Calculations on Fe3Sn2S2 in R-3m with r2SCAN yield an avg. Im ε<sub>inter</sub> for λ from 800 to 2500 nm of 17.